Computed values

TlCl2 [I41/a]
functional: r2SCAN+rVV10
6s-projected electron count per Tl site in the occupied bands: 1.5
band center ε_6s − E_VBM of occupied Tl states: -3.61 eV
6p-projected electron count per Tl site in the occupied bands: 1.0
3p-projected electron count per Cl site in the occupied bands: 5.4
band center ε_3p − E_VBM of occupied Cl states: -1.65 eV